reaction CoH(CO)2(g) + e⁻ → Co(CO)2(g) + H⁻(g) | B2GP-PLYP-D3(BJ)//ωB97X-D3(BJ) (remark: not checked against measurements; the double hybrid and the other functionals disagree; spin-contaminated) | 0 K thermochemical limit for the reaction 0.74 eV
the gas-phase dissociative ionization e⁻ + SiH(NMe2) → Si(NMe2) + H⁺ + 2 e⁻ | CCSD(T)//ωB97X-D3(BJ) (remark: not checked against measurements) | 0 K thermochemical limit for the reaction 16.82 eV
the gas-phase dissociative ionization e⁻ + Re(O)H → ReO + H⁺ + 2 e⁻ | ωB97M-V//ωB97X-D3(BJ) (remark: not checked against measurements; a ground state's spin is unsure; lacks the spin-orbit correction) | 0 K thermochemical limit for the reaction 16.55 eV
electron ionization of gaseous ScCl3(C2H4) with neutral loss of ScCl3 to leave C2H4⁺ and 2 free electrons | ωB97M-V//ωB97X-D3(BJ) (remark: not checked against measurements) | 0 K thermochemical limit for the reaction 11.06 eV
gas-phase ion-pair formation e⁻ + Ni(MeCp)(OH) → Ni(MeCp)⁺ + OH⁻ + e⁻ | ωB97M-V//ωB97X-D3(BJ) (remark: not checked against measurements; a ground state's spin is unsure) | 0 K thermochemical limit for the reaction 9.03 eV
the gas-phase ion-pair formation e⁻ + SnH(SiH3) → SnH⁺ + SiH3⁻ + e⁻ | r²SCAN-D4//ωB97X-D3(BJ) (remark: not checked against measurements) | 0 K thermochemical limit for the reaction 8.24 eV
TiF2⁺ + OH + 2e⁻ channel in electron ionization of gas-phase TiF2(OH) | ωB97M-V//ωB97X-D3(BJ) (remark: not checked against measurements) | 0 K thermochemical limit for the reaction 12.97 eV
gas-phase dissociative ionization e⁻ + NEtMe2 → CH2NMe2 + CH3⁺ + 2 e⁻, parent molecule: ethyldimethylamine | r²SCAN-D4//ωB97X-D3(BJ) | 0 K thermochemical limit for the reaction 13.21 eV